First-principles data

Compound, Case, Method, Remark, Result
H:Si0.5Ge0.5(100)-2×1 with both atoms of every dimer singly H-terminated, "band of the C-C stretch of CH3 bonded to C (mixed with the N-C stretch of CH2 bonded to C and N; the lower in wavenumber of 2 such; 2 modes per cell) at the reacting site after the step Si-H* + Hf(NEtMe)4 → Si-Hf(NEtMe)3* + HNEtMe, 1.2 nm² surface cell", GGA-PBEsol, "not checked against measurements; one random arrangement of the alloy; the product may have lower forms; rough, from few k-points", per-cell infrared absorption intensity summed over x and y in the surface plane 82 km/mol
hydroxyl-terminated wurtzite ZnO(0001) with bridging OH at a surface density of 5.6 nm⁻², "Cl atom (bonded to Cl, and to O of the surface) of intact adsorbed Cl2, adsorbate coverage of 0.92 per nm²", r2SCAN on r2SCAN+rVV10 geometries, "the slab has an unscreened polarization field; partly dissociated, with a bond stretched by over 18%; at best metastable, as a reacted form is lower; a bond of the surface opens", ground-state partial charge on Cl from Bader analysis 0.04 e